{"formula": "α-cristobalite SiO2(101) slab with 4.9 single Si–OH groups per square nanometer of surface", "case": "reaction O-BCl(OH)* + H2O → O-B(OH)2* + HCl (co-reactant's ligand exchange; following O-H* + BCl3 → O-BCl2* + HCl and then O-BCl2* + H2O → O-BCl(OH)* + HCl; the grafted B is bonded to one O of the surface), simulation cell of area 1.63 nm²", "xc": "r2SCAN+rVV10", "lower bound for the imaginary frequency ν‡ at the saddle point [cm-1]": 334}
{"formula": "bare β-Ga2O3(010)", "case": "etch step CF3I(g) → CF3 (on 1 O) + I (on 2 Ga), with the surface's Ga-O formed, and Ga-O and Ga-O parted (CF3I breaking its C-I bond), 1.37 nm² cell", "xc": "r2SCAN+rVV10", "remark": "the surface is metastable, as it has a lower form; so low a frequency is only rough", "ν_imag(TS) (lower bound) [cm-1]": 197}
{"formula": "H-covered Si(111) with one adatom bound to each topmost Si", "case": "etch step (*Si)GeCl3 + HF(g) + H2O(g) → *SiH + GeCl3F(g) + H2O(g) (HF breaking the last Ge-Si back bond, with H2O as the proton's relay), in-plane cell area of 1.15 nm²", "xc": "r2SCAN+rVV10", "ν_imag(TS) (lower bound) [cm-1]": 1123}
{"formula": "clean monoclinic HfO2 (-111) surface", "case": "reaction TiCl4 → TiCl3* + Cl* (dissociative adsorption), simulation cell of area 1.31 nm²", "xc": "r2SCAN+rVV10", "remark": "so low a frequency is only rough", "lower bound for the imaginary frequency ν‡ at the saddle point [cm-1]": 72}
{"formula": "germanium (100) surface in the 2×1 reconstruction with one hydrogen atom at each end of every dimer", "case": "etch step (*Ge)2Ge(OH)2 + H2O(g) + NH3(g) → (*Ge)Ge(OH)3 + *GeH + NH3(g) (H2O breaking the Ge-Ge back bond, with NH3 as the proton's relay; once the site has reacted with 1 H2O), in-plane cell area of 1.28 nm²", "xc": "r2SCAN+rVV10", "remark": "the saddle covers only a later part of the step", "ν_imag(TS) (lower bound) [cm-1]": 828}
{"formula": "(0001) face of β-Si3N4 carrying 6.0 Si–H and 6.0 NH per nm²", "case": "etch step (*N)2(*NH)SiH + HF(g) + HF(g) → (*N)2SiHF···*NH2 + HF(g) (HF adding across the Si-N back bond (to *NH), with a second HF as the proton's relay), in-plane cell area of 1.50 nm²", "xc": "r2SCAN+rVV10", "remark": "so low a frequency is only rough", "ν_imag(TS) (lower bound) [cm-1]": 163}
{"formula": "InGaZnO4 (amorphous, clean surface)", "case": "etch step NF3(g) → F (on 2 Zn) + NF2 (on 1 O) (NF3 breaking its N-F bond), in-plane cell area of 1.16 nm²", "xc": "r2SCAN+rVV10", "remark": "one patch of a glass that a learned potential made; so low a frequency is only rough", "ν_imag(TS) (lower bound) [cm-1]": 105}